DFT results

Q: What does MACE-MPA-0 (machine-learned potential) give for Cd4 Hg1 S4 Se2 Zn1 (space group Cm)?
A: The transverse speed of sound in a polycrystal is 1.736 km/s and the elastic Debye temperature is 194.8 K.

Task: estimate the PET-OMat-S (machine-learned potential) result for Al1 As4 B1 Ga6 N4 (space group P1).
Answer: transverse speed of sound in a polycrystal 3.143 km/s and elastic Debye temperature 412.0 K

Task: estimate the PET-MAD-S 1.6 (machine-learned potential) result for Mg4 S1 Se4 Zn1 (space group P1).
Answer: transverse speed of sound in a polycrystal 2.428 km/s and elastic Debye temperature 277.8 K

Q: What does DFT (r2SCAN) give for Y6PbGeC2 (space group Fm-3m)?
A: The transverse speed of sound in a polycrystal is 3.293 km/s and the elastic Debye temperature is 380.6 K.

Q: What does DFT-PBEsol give for Cr3 Rh5 (space group Amm2) (remark: doubtful)?
A: The transverse speed of sound in a polycrystal is 3.753 km/s and the elastic Debye temperature is 532.2 K.

Q: What does DFT-PBEsol give for La1 Ni4 O10 Y3 (space group Pm)?
A: The transverse speed of sound in a polycrystal is 3.217 km/s and the elastic Debye temperature is 474.0 K.

Task: estimate the PET-MAD-S 1.6 (machine-learned potential) result for Br2 Pb3 Se1 Te1 (space group P-1).
Answer: transverse speed of sound in a polycrystal 1.143 km/s and elastic Debye temperature 113.3 K

Task: estimate the SevenNet-0 (machine-learned potential) result for Sc2Cu4Ni2Ge (space group C2/m).
Answer: transverse speed of sound in a polycrystal 2.049 km/s and elastic Debye temperature 285.0 K

Task: estimate the DFT (r2SCAN) result for Al1 Hf1 In1 Ti1 (space group I4/mmm).
Answer: transverse speed of sound in a polycrystal 2.783 km/s and elastic Debye temperature 346.8 K

Q: What does SevenNet-l3i5 (machine-learned potential) give for As3 Cd2 Sb1 Si2 (space group C2)?
A: The transverse speed of sound in a polycrystal is 1.876 km/s and the elastic Debye temperature is 211.0 K.

Task: estimate the DFT (r2SCAN) result for In1 N6 Sc2 Y3 (space group Pmm2).
Answer: transverse speed of sound in a polycrystal 4.626 km/s and elastic Debye temperature 643.5 K

Task: estimate the MACE-MPA-0 (machine-learned potential) result for Al4 Cd1 Mn1 O8 (space group F-43m).
Answer: transverse speed of sound in a polycrystal 3.847 km/s and elastic Debye temperature 585.4 K

Task: estimate the DFT (r2SCAN) result for CrPt4 (space group I4/m).
Answer: transverse speed of sound in a polycrystal 1.961 km/s and elastic Debye temperature 266.4 K

Task: estimate the PET-MAD-S 1.6 (machine-learned potential) result for Hf5 Si3 Zr1 (space group Amm2).
Answer: transverse speed of sound in a polycrystal 2.668 km/s and elastic Debye temperature 330.8 K

Task: estimate the DFT (LDA) result for As2 Ga1 In1 (space group P4/mmm).
Answer: transverse speed of sound in a polycrystal 2.188 km/s and elastic Debye temperature 265.9 K

Task: estimate the DFT-PBEsol result for Al1 C1 Fe1 La2 (space group P4/mmm).
Answer: transverse speed of sound in a polycrystal 2.616 km/s and elastic Debye temperature 317.3 K

Q: What does DFT (r2SCAN) give for Cs4 Mg2 Si1 Sn1 (space group Amm2)?
A: The transverse speed of sound in a polycrystal is 1.255 km/s and the elastic Debye temperature is 117.3 K.

Q: What does DFT-PBEsol give for LaPd3Sn (space group Imma)?
A: The transverse speed of sound in a polycrystal is 1.784 km/s and the elastic Debye temperature is 220.2 K.

Q: What does DFT (r2SCAN) give for Se1 Te1 V6 (space group Pm-3)?
A: The transverse speed of sound in a polycrystal is 3.733 km/s and the elastic Debye temperature is 514.8 K.

Task: estimate the MACE-MPA-0 (machine-learned potential) result for Ga2 Ge3 Sn1 Y4 (space group Cm).
Answer: transverse speed of sound in a polycrystal 2.361 km/s and elastic Debye temperature 275.9 K

Task: estimate the DFT-PBEsol result for Cd4 Mg1 Se1 Te4 (space group Cm).
Answer: transverse speed of sound in a polycrystal 1.593 km/s and elastic Debye temperature 166.8 K

Q: What does MACE-MPA-0 (machine-learned potential) give for Mn1 Pb1 Sn1 (space group Ima2)?
A: The transverse speed of sound in a polycrystal is 1.569 km/s and the elastic Debye temperature is 184.2 K.

Task: estimate the MACE-MPA-0 (machine-learned potential) result for Ba1 Ga3 In1 Mg1 (space group P3m1).
Answer: transverse speed of sound in a polycrystal 1.551 km/s and elastic Debye temperature 176.6 K

Q: What does DFT (r2SCAN) give for MnCo2Al3 (space group P4/mmm) (remark: doubtful)?
A: The transverse speed of sound in a polycrystal is 4.165 km/s and the elastic Debye temperature is 596.1 K.

Q: What does DFT (r2SCAN) give for Hg2Mo2NiIr3 (space group I4mm)?
A: The transverse speed of sound in a polycrystal is 2.214 km/s and the elastic Debye temperature is 296.1 K.

Task: estimate the PET-OMat-S (machine-learned potential) result for Al3 Cu1 Li1 Ni1 Y3 (space group P-62c).
Answer: transverse speed of sound in a polycrystal 2.591 km/s and elastic Debye temperature 320.9 K

Q: What does SevenNet-0 (machine-learned potential) give for La2Co3RhPt6 (space group C2/m) (remark: not the ground state)?
A: The transverse speed of sound in a polycrystal is 1.903 km/s and the elastic Debye temperature is 244.4 K.

Q: What does DFT-PBEsol give for Ni8 Sb1 (space group I4/mmm)?
A: The transverse speed of sound in a polycrystal is 2.883 km/s and the elastic Debye temperature is 429.6 K.

Task: estimate the MACE-MPA-0 (machine-learned potential) result for W5Ta2Mo2 (space group Immm).
Answer: transverse speed of sound in a polycrystal 2.823 km/s and elastic Debye temperature 370.9 K

Task: estimate the GFN1-xTB (tight binding) result for As5 Ga5 In1 P1 (space group Cm).
Answer: transverse speed of sound in a polycrystal 2.375 km/s and elastic Debye temperature 274.1 K

Q: What does DFT-PBEsol give for Hg1 Mg1 Se2 Te2 Zn2 (space group P1)?
A: The transverse speed of sound in a polycrystal is 1.796 km/s and the elastic Debye temperature is 198.5 K.

Task: estimate the PET-OMat-S (machine-learned potential) result for C2 Hf1 N2 Ti2 Zr1 (space group C2/m).
Answer: transverse speed of sound in a polycrystal 4.557 km/s and elastic Debye temperature 671.4 K